DFT results

* GdMnCoCu3 [Amm2]: PBEsol phonon-limited resistivity along the most conductive direction at room temperature 18.93 μΩ-cm, average phonon-limited current spin polarization -55 %, absolute value of the average spin polarisation of the phonon-limited current 55 %, phonon-limited current spin polarization P, maximized over direction 58 %
* NiTi$_2$Si$_2$ [C2/m]: phonons alone in r²SCAN, at 300 K electronic mean free path ℓ at room temperature from r²SCAN, with any spin–orbit coupling correction included 2.7 nm, ρ$_{ph}$(300 K) 90.31 μΩ-cm
* Au$_3$Rb$_4$Br [Im$\bar{3}$m]: r2SCAN calculated density 6.00 g/cm3, E$_{hull}$ (compound itself excluded from the hull) 32 meV atom⁻¹
* Te7Se2 [P2/c], (010) surface: r2SCAN surface energy γ 0.07 J/m^2